Computed values

CsLiFe2Br8 [C2/m] | r2SCAN+U+rVV10 | average spin moment per Fe atom including induced moments 5 μ_B
Cs2F6MgV [Fm-3m] | r2SCAN+U | average spin moment per V atom including induced moments 3 μ_B
Ag3IrF7 [Cm] | DFT-r2SCAN | average spin moment per Ir atom including induced moments 1 μ_B
LaO4Pd2 [I41/a] | DFT-r2SCAN | average spin moment per Pd atom including induced moments 0.25 μ_B
Co2Ga3Pd [P4/mmm] | DFT-r2SCAN | average spin moment per Co atom including induced moments 0.80 μ_B
FeGe2LiO6 [C2/c] | r2SCAN+U | average spin moment per Fe atom including induced moments 5 μ_B
BaNi2P2Sr [P-3m1] | DFT-r2SCAN | average spin moment per Ni atom including induced moments 0.12 μ_B
PbMn3(CO3)4 [R32] | r2SCAN+U | average spin moment per Mn atom including induced moments 5 μ_B
Na4EuSi2Se6 [C2] | r2SCAN+U | average spin moment per Eu atom including induced moments 6.98 μ_B
FeGa4Rh3 [P4/mmm] | DFT-r2SCAN | average spin moment per Fe atom including induced moments 2 μ_B
Br2CuFK [P21/m] | r2SCAN+U+rVV10 | average spin moment per Cu atom including induced moments 1 μ_B
CrO5P [Cc] | r2SCAN+U | average spin moment per Cr atom including induced moments 1 μ_B